1. zinc-blende Ge0.5Si0.5, N interstitial (N(i)), ordered structure, +1 charge state: GGA-PBEsol (remark: rough, as its electronic state depends on the k-points) nitrogen–silicon distance for the 2 closest silicon neighbors 1.75 Å, minimum nitrogen–germanium separation r_min 1.88 Å